[r2SCAN] FePt, (110) slab, approximately 8 Å thick, with Ru on the outermost Fe sites (remark: doubtful): work function = 5.13 eV
[MACE-MPA-0 (machine-learned potential)] NbO8ScTaY (P2): formation energy = -3.30 eV per atom
[PET-OMat-S (machine-learned potential)] Ta5Nb3C2N2 (Pm): transverse speed of sound in a polycrystal = 2.849 km/s, elastic Debye temperature = 394.8 K
[PBEsol+D3(BJ)] Na2Zn2O3 (P21/c), neutral O vacancy (3-fold site), 28-atom cell: computed widest gap near the Fermi level = 1.720 eV, computed gap between filled and empty levels = 1.720 eV
[PBE+D3(BJ)] Sr3Fe2O5Br2 (I4/mmm), Cd substituting for Fe, 1 in 4 (remark: not the ground state): lattice constant a = 4.000 Å, lattice constant c = 25.50 Å, mean distance from the doped site to its 5 nearest neighbours = 2.176 Å, change in volume per atom = 3.969 %
[PBEsol+D3(BJ)] (100)-oriented AlIn2P2Sb surface (Imm2), 6.3 Å thick film: electron affinity = 4.70 eV
[MACE-MPA-0 (machine-learned potential)] (100)-oriented MnPV surface (P4/nmm), 6.9 Å thick film: surface energy = 1.92 J/m²
[r2SCAN] B2NP (P-4m2), point defect O_P, 1 out of 8: substitution energy = -2.70 eV
[PBE] ScYAlN3 (P3m1), (11-20) surface, 9.5 Å film: computed smallest direct gap = 1.252 eV
[HSEsol] (11-20)-oriented AsGaInP surface (P3m1), 6.1 Å thick film: computed band gap = 1.39 eV
[PBEsol] Ge2Ni2Th (I4/mmm), point defect Sb_Ge, ε_biaxial = +0.75%, strain plane (001) in the ordered-cell basis, doping level 1/10: substitution energy = 0.25 eV
[MACE-MPA-0 (machine-learned potential)] GaInP2 (R-3m), neutral point defect Ga_P, pure-element reservoirs, 28-atom supercell: formation energy = 0.03 eV
[PBEsol] (010)-oriented FeB-type hafnium monosilicide surface, 7.5 Å thick film: mean distance to the nearest neighbour = 2.523 Å, distance between the film's outermost nuclei = 5.779 Å, shortest distance between two atoms = 2.393 Å
[r2SCAN] Br3Cl3V2, point defect S_Cl in a sheet, 8.33% S doping (remark: doubtful: the cells may differ in a second way, such as a distortion that only some of them made, so their differences needn't come from the stated change): ionization energy = 6.51 eV
[PBE] CsKBa4As2Br4 (Imm2): mean distance from K to its 6 nearest neighbours = 3.436 Å
[PBEsol] Ga6SeTe5, free-standing 2D crystal (remark: doubtful: the cell and its end members may not have kept one structure): energy of mixing from GaSe and GaTe as such sheets = 5.109 meV/atom
[PBE] CoNiSi4 (R-3m), point defect Ga_Co, 1 out of 4: density of states within about 0.4 eV of the Fermi level = 0.272 states/eV per atom
[LDA] thortveitite-type magnesium diarsenate, point defect P_O (site 2 of 3), 14.3% P doping: computed widest gap near the Fermi level = 1.750 eV, computed gap between filled and empty levels = 0.000 eV
[PBEsol] (110)-oriented rock-salt lead monotelluride surface, 9.1 Å thick film: ionization energy = 4.73 eV; vs measured: PbTe (Fm-3m): ionisation energy = 5 eV (photoemission threshold)
[PET-MAD-S 1.6 (machine-learned potential)] Si4GeSn3 (P2): formation energy = 0.14 eV per atom
[r2SCAN] NbS (niobium(II) sulfide) (P-3m1): density of states within about 0.4 eV of the Fermi level = 0.603 states/eV per atom
[WC] Nb3Sn (niobium-three-tin) (Pm-3m), (111) facet, 9.6 Å thick film (remark: doubtful: the k-mesh, or the interpolation on it, may be too coarse): density of states within about 0.2 eV of the Fermi level = 1.076 states/eV per atom
[LDA] Al3GaN4 (Pmc2_1), neutral point defect V_N (site 1 of 4), pure-element reservoirs, 32-atom supercell (remark: doubtful: it includes the strain energy of another functional's geometry): formation energy = 6.24 eV
[PBE] (001)-oriented Si6VW2 surface (Fmmm), 13.6 Å thick film: work function = 4.30 eV